DFT results

Crystal, Symmetry, Case, Functional, Remark, CBM effective mass [m0]
Cs2LiRhF6, P-3m1, -, r2SCAN, doubtful, 7.40
Cs2AgBiBr6, Fm-3m, -, LDA, -, 0.27
Al3Y2GaN6, P-6m2, -, GAM, -, 0.20
RbPCl6, C2/m, -, r2SCAN, -, 0.97
BeInAlSe4, I-4, -, PBEsol, -, 0.20
SrInSiH, "P3m1, No. 156", -, MGGAC, -, 0.28
BaSe3, Pc, -, PBEsol, -, 0.16
ZnTiN2, "I-42d, No. 122", -, r2SCAN, -, 0.73
Pd2P4S11O, "P2, No. 3", -, r2SCAN, -, 1.10
BeMgSn2As4, I-42m, -, HSE06, doubtful, 0.14
Mg2SrBr6, "P-62m, No. 189", -, AM05, -, 0.26
Pb2CdSn3S6, "C2/m, No. 12", -, HSEsol, doubtful, 0.18
NaC2O2, "C2/m, No. 12", -, LDA, -, 2.52
Al6PAs5, "P-4m2, No. 115", -, TM, -, 0.31
KLiTa2O6, "Pmm2, No. 25", -, HSE06, -, 0.47
Mg3Zn2O5, "R-3m, No. 166", -, MS0, -, 0.31
LiBa2AgP2, "P-6m2, No. 187", -, LDA, -, 0.42
Ag2Hg2Sc2TeS5, "P1, No. 1", -, HISS, -, 0.32
LiC2N3, "Cmcm, No. 63", -, SOGGA, -, 1.10
CuIn4AlS8, "P-42m, No. 111", -, PBEsol, -, 0.16
CsHSe3, "P2_1, No. 4", -, PBEsol, -, 0.70
Li6PN, "P-3m1, No. 164", 2 + 2 superlattice, r2SCAN, -, 0.32
MgAlInS4, "P222, No. 16", -, r2SCAN, -, 0.27
Ge5S4Te, "R-3m, No. 166", -, HSE06, doubtful, 0.12
RbAlC2O6, "R-3, No. 148", -, r2SCAN-L, -, 1.50
FrRb2Ag3As2, R-3m, -, MS2, -, 0.29
Cs3KRb2Au3I3, "Cm, No. 8", -, r2SCAN+D3(BJ), doubtful, 0.56
RbSc2F7, "Cmmm, No. 65", -, r2SCAN, -, 2.51
KInRuH6, "P312, No. 149", -, PBEsol, -, 0.83
K2BiIO6, "Fm-3m, No. 225", -, r2SCAN, -, 0.30
CsK2H6N3, Cm, -, revTPSS, -, 0.44
CdHgZnS3, "Imm2, No. 44", -, r2SCAN, -, 0.12